First-principles data

* bare Si0.5Ge0.5(100), with buckled dimers (p(2×2)) versus amorphous SiO2 with 4.1 OH per nm², initial uptake of methylsilane with no inhibitor, precursor pressure of 10 Pa: transition-state theory on HSE06-D3(BJ)//r²SCAN+rVV10 (no better than guessing on published processes) (remark: r2SCAN+rVV10 missed its lab check on sticking probabilities; first steps on ideal surfaces, not a film's selectivity; one patch of a glass that a learned potential made; the slab has a lower form; this approach missed its lab check on selectivity) log10 of the uptake rate on bare SiGe over that on SiO2 (400 °C) 9.8